DFT results

With HSE06+BSE, we obtain for monoclinic AlNbO4 (C2/m) a ground-state direct-exciton binding energy of 1.104 eV, a first bright exciton energy E_X of 4.533 eV and a BSE refractive index at 589 nm of 2.074. Calculations on monoclinic C6H5NO3 (P21/m, monoclinic) (at 4 GPa) with HSE06+BSE yield a ground-state direct-exciton binding energy of 1.388 eV and a first bright exciton energy E_X of 2.841 eV. With HSE06+BSE, we obtain for geikielite (MgTiO3) (R-3, rhombohedral) (-3% uniaxial strain along [0001]) a ground-state direct-exciton binding energy of 0.931 eV, a first bright exciton energy E_X of 4.463 eV and a BSE refractive index at 589 nm of 2.238. Measurements on unstrained MgTiO3 (geikielite (hexagonal), R-3) find a refractive index of 2.19 (mean index). Calculations on tetragonal Be1 Ca1 O2 (I-42d, tetragonal) (+1.5% biaxial strain in the (001) plane) with HSE06+BSE yield a ground-state direct-exciton binding energy of 0.793 eV, an optical reflectivity at a wavelength of 589 nm of 10.27 % and a n at 589 nm of 1.943. Calculations on tetragonal O6 Se1 Y2 (I-42m, tetragonal) (-3% biaxial strain in the (110) plane, other dimensions held) with HSE06+BSE yield a ground-state direct-exciton binding energy of 1.161 eV and a BSE refractive index at 589 nm of 1.978. With HSE06+BSE, we obtain for CF4 phase II (at 1 GPa) a ground-state direct-exciton binding energy of 3.380 eV, a first bright exciton energy E_X of 9.763 eV and a BSE refractive index at 589 nm of 1.364. With HSE06+BSE, we obtain for monoclinic Ca1 Hf1 O5 Si1 (C2/c, monoclinic) a ground-state direct-exciton binding energy of 0.967 eV, a first bright exciton energy E_X of 5.784 eV and a BSE refractive index at 589 nm of 1.912. Calculations on rhombohedral Ba2 O8 Sr1 V2 (R-3m, rhombohedral) with G0W0+BSE yield a ground-state direct-exciton binding energy of 1.993 eV, a first bright exciton energy E_X of 4.612 eV and a BSE refractive index at 589 nm of 1.917.